{"compound": "bare (110) face of molybdenum", "system": "reaction AlMe2(OiPr) → C5H12AlO* + H* (by C-H scission; AlMe2(OiPr) = isopropoxodimethylaluminium), 1.12 nm² cell", "method": "r2SCAN+rVV10", "remark": "other bonds change too", "Bader charge of the reacting Mo atom at the transition state [e]": 0.01, "Bader charge of the reacting C atom at the transition state [e]": -0.95, "Bader charge of the reacting H atom at the transition state [e]": -0.18}